Si-Ge bond breaking by HF(aq) plus H₃O⁺(aq) in SiGe modeled as a SiH₂(GeH₃)-GeH₃ cluster, extra explicit H2O: 3, etchant: 1 mol/L, preassociated, mechanism: associative | LC-ωPBE-D3(BJ)/SMD//B3LYP-D4 (remark: this method missed its lab check; ωB97M-V's barriers for Ge and SiGe are far above those from measured etch rates) | maximum Gibbs energy rise from the reactants or any minimum to a later transition state at 25 °C: 153.3 kJ/mol | common logarithm of the transition-state theory (TST) rate per bond per second with 1 molar pre-associated etchant at 25 °C: -14.1